Simulation summary

Si0.82P0.18O2.09 glass was studied in r2SCAN with HSE06's shift (remark: a learned potential made the glass), where its computed Tauc-plot optical bandgap equals 7.85 eV and its n at 633 nm equals 1.483.
Within r2SCAN with HSE06's shift, Ta0.62Al0.27Ba0.11O2.065 glass (remark: a learned potential made the glass) is found to have a computed Tauc-plot optical bandgap of 4.90 eV and a n at 633 nm of 1.934.
Si0.77Mg0.23O1.77 glass was studied in r2SCAN with HSE06's shift (remark: a learned potential made the glass), where its computed Tauc-plot optical bandgap equals 6.47 eV and its n at 633 nm equals 1.490.
Sn0.55Zn0.19Si0.18Al0.08O1.77 glass was studied in r2SCAN with HSE06's shift (remark: a learned potential made the glass), where its computed Tauc-plot optical bandgap equals 2.86 eV and its n at 633 nm equals 1.917.
Ge0.64Nb0.21Ti0.09Bi0.06O2.075 glass was studied in r2SCAN with HSE06's shift (remark: a learned potential made the glass), where its computed Tauc-plot optical bandgap equals 4.71 eV and its n at 633 nm equals 1.833.
Within r2SCAN with HSE06's shift, amorphous Ge28Se39Te33 (remark: a learned potential made the glass; this method failed a lab check: Tauc gap, between like materials) is found to have a computed Tauc-plot optical bandgap of 0.942 eV.
Within r2SCAN with HSE06's shift, amorphous Ge36Sb18Se46 (remark: a learned potential made the glass; this method failed a lab check: Tauc gap, between like materials) is found to have a computed Tauc-plot optical bandgap of 0.732 eV.
Within r2SCAN with HSE06's shift, Si0.76Al0.24OxNy glass (N/(N+O) = 0.34) (remark: a learned potential made the glass) is found to have a computed Tauc-plot optical bandgap of 5.48 eV and a n at 633 nm of 1.700.
Hf0.62Ta0.22Si0.16O2.11 glass was studied in r2SCAN with HSE06's shift (remark: a learned potential made the glass), where its computed Tauc-plot optical bandgap equals 4.96 eV and its n at 633 nm equals 2.037.
Ti0.72Ta0.21Lu0.07O2.07 glass was studied in r2SCAN with HSE06's shift (remark: a learned potential made the glass), where its computed Tauc-plot optical bandgap equals 4.15 eV and its n at 633 nm equals 2.326.
Al0.79Zn0.21O1.395 glass was studied in r2SCAN with HSE06's shift (remark: a learned potential made the glass), where its computed Tauc-plot optical bandgap equals 4.51 eV and its n at 633 nm equals 1.708.
Al0.51Ti0.38Sr0.11O1.635 glass was studied in r2SCAN with HSE06's shift (remark: a learned potential made the glass), where its computed Tauc-plot optical bandgap equals 4.47 eV and its n at 633 nm equals 1.938.